Calculated properties

| crystal | space group | system | functional | remark | ΔE_sub [eV] |
|---|---|---|---|---|---|
| Au2Cu | I4/mmm | Ni substituting for Au, 1 in 18 | DFT (LDA) | doubtful: it includes the strain energy of another functional's geometry | 0.27 |
| orthorhombic Cu2GeSe3 | Imm2 | Si substituting for Se (next to 2 Cu and 2 Ge), 1 in 15 | DFT-PBEsol | doubtful: it relaxed to a cell whose proportions differ from the given one's by over 8% | 1.02 |
| Mg2Si2P3As | C2, no. 5 | antimony at the phosphorus position (site 2 of 2), 1 in every 12 substituted | SevenNet-0+D3(BJ) (machine-learned potential) | - | 0.98 |
| Mn5Si3-type Y5Si3 | - | potassium at the yttrium position (15-fold site), 1 in every 20 substituted | DFT-HSE06 | - | 2.89 |
| Ru2O5 | C2/c, no. 15 | nitrogen at the oxygen position (site 3 of 3), 1 in every 20 substituted | r²SCAN+D3(BJ) | - | 2.95 |
| Mn2IrN | P-6m2, no. 187 | zinc at the manganese position, 1 in every 18 substituted | DFT-r2SCAN | doubtful: the cells may be in different spin or electronic states, so their differences needn't come from the stated change | -6.43 |
| CuNiP | F-43m, no. 216 | cobalt at the nickel position, 1 in every 8 substituted | DFT-r2SCAN | - | 0.32 |
| YTaGe | P4/nmm | Sb substituting for Ge, 1 in 8 | DFT-HSE06 | - | 0.04 |
| pyrite-type GeN2 | Pa-3 | P substituting for N, 1 in 16 | DFT (LDA) | doubtful: it includes the strain energy of another functional's geometry | 3.04 |
| Sr3Cu4Al2 | C2/m | K substituting for Sr (15-fold site), 1 in 9 | r²SCAN+SOC | doubtful: it includes the strain energy of another functional's geometry | 1.19 |
| K2Hg2SO3Cl4 | P21/m, no. 11 | indium at the mercury position (next to 2 Cl), 1 in every 4 substituted | AM05 | doubtful: it includes the strain energy of another functional's geometry | -0.47 |
| Sn4Ge4S3Se5 | Pm, no. 6 | nitrogen at the sulfur position (site 2 of 3), 1 in every 6 substituted | DFT-HSE06 | doubtful: it includes the strain energy of another functional's geometry | 2.59 |